Calculated properties

HSE06 run on HgZnO2 (R-3m), -0.8% biaxial strain in the (10-10) plane (remark: doubtful: a label or description may not fit the structure that was computed) finished: average electron effective mass = 0.38 m_0
MGGAC run on C18H16Cl2N4O2Te2 (P-1) (remark: doubtful) finished: average electron effective mass = 2.10 m_0
GLLB-SC run on Sr4Ga6O12S (I-43m) finished: average electron effective mass = 0.48 m_0
r²SCAN run on tetragonal RbMgSb (#129) finished: average electron effective mass = 0.29 m_0